DFT results

Within r²SCAN, the Ti3CN2(001) surface (I4/mmm, #139) (slab: large) is found to have an adsorption energy of H by r2SCAN of 0.55 eV.

the CoMo2B2(211) surface (Immm, #71) was studied in r²SCAN, where its adsorption energy of H by r2SCAN equals -0.84 eV, its adsorption energy of N by r2SCAN equals -1.26 eV and its adsorption energy of H less that of N by r2SCAN equals 0.42 eV.

Within r²SCAN, the GaPt(100) surface (P213, #198) is found to have an adsorption energy of H by r2SCAN of -0.25 eV, an adsorption energy of S by r2SCAN of -0.81 eV and an adsorption energy of H less that of S by r2SCAN of 0.56 eV.

Within r²SCAN, the Al2Zn12Ni15As2(001) surface (C2/m, #12) is found to have an adsorption energy of H by r2SCAN of 0.16 eV, an adsorption energy of CO by r2SCAN of -0.82 eV and an adsorption energy of H less that of CO by r2SCAN of 0.98 eV.

the AlNiCu2(110) surface (F-43m, #216) (slab: large) was studied in r²SCAN, where its adsorption energy of H by r2SCAN equals -0.56 eV, its adsorption energy of CH3 by r2SCAN equals 0.68 eV and its adsorption energy of H less that of CH3 by r2SCAN equals -1.24 eV.

Within r²SCAN, the TaHf3C4(100) surface (Pm-3m, #221) is found to have an adsorption energy of H by r2SCAN of -0.23 eV, an adsorption energy of NH2 by r2SCAN of 0.06 eV and an adsorption energy of H less that of NH2 by r2SCAN of -0.29 eV.

Within r²SCAN, the L21 MnCo2Ge(110) surface (slab: large) is found to have an adsorption energy of H by r2SCAN of -0.92 eV, an adsorption energy of N by r2SCAN of -0.95 eV and an adsorption energy of H less that of N by r2SCAN of 0.02 eV.

AlGa6Zn2Ni9 (P1, #1) was studied in r²SCAN, where its adsorption energy of H by r2SCAN equals -0.51 eV, its adsorption energy of CH3 by r2SCAN equals 0.68 eV and its adsorption energy of H less that of CH3 by r2SCAN equals -1.19 eV.